First-principles data

PET-OMAD-S (machine-learned potential) predicts that orthorhombic BaPbPI (Pmm2) (remark: without LO-TO splitting) has a maximum zone-center phonon frequency (no LO-TO splitting) of 261 cm-1.